[optB88-vdW] ordered Hf0.25Ti0.25Zr0.5O2 (space group #42), Zr-site Nb, 1 in 4: total spin moment per cell = 1 μB, maximum site-projected spin moment = 0.563 μB
[DFT (PBE)] ordered Hf0.5Zr0.5O2 (space group #115), O-site F (next to 2 Hf), 25% F (remark: doubtful): total spin moment per cell = 0.102 μB, maximum site-projected spin moment = 0.038 μB
[mBJ] β-Si3N4, neutral missing N atom (site 1 of 2), 28-atom cell (remark: doubtful): total spin moment per cell = 1 μB
[DFT (PBE)] Ge3SiO8 (space group Pmmm), Bi substituting for Ge (site 1 of 3), 1 in 9 (remark: doubtful): total spin moment per cell = 0.109 μB, maximum site-projected spin moment = 0.027 μB
[DFT (PBEsol)] GaNO4 (space group I-4), Ge substituting for Ga, 1 in 4: total spin moment per cell = 1 μB, maximum site-projected spin moment = 0.383 μB
[HSEsol] ordered Na0.5Li0.5NbO3 (space group #146), neutral native Li interstitial, 40-atom cell (remark: doubtful): total spin moment per cell = 0.500 μB, maximum site-projected spin moment = 0.075 μB
[LAK] ScBiAl2O6 (space group #146), neutral missing Bi atom, 40-atom cell (remark: doubtful): total spin moment per cell = 0.000 μB, maximum site-projected spin moment = 0.000 μB
[DFT (PBE)] B1 AlN, N-site S, 1 in 27 (remark: doubtful): total spin moment per cell = 0.333 μB, maximum site-projected spin moment = 0.015 μB
[r²SCAN+D3(BJ)] ordered Mg0.25Cd0.5Zn0.25Te (space group #38), Te-site Bi (next to 2 Cd, 1 Mg and 1 Zn), 1 in 16 (remark: doubtful: the moment doesn't fit the electron count, so bands are partly filled on this k-mesh): total spin moment per cell = 0.752 μB, maximum site-projected spin moment = 0.135 μB
[LAK] ordered Hf0.25Zr0.75O2 (space group #38), Zr-site Lu (site 2 of 2), 1 in 6: total spin moment per cell = 1 μB, maximum site-projected spin moment = 0.085 μB
[DFT (PBEsol)] RbTmS2 (space group R-3m), neutral Tm vacancy, 28-atom cell (remark: doubtful): total spin moment per cell = 14.14 μB, maximum site-projected spin moment = 1.678 μB
[PW91] Hf2ZrSnO8 (space group #47), neutral missing Hf atom (site 2 of 2), 24-atom cell: total spin moment per cell = 4 μB, maximum site-projected spin moment = 0.453 μB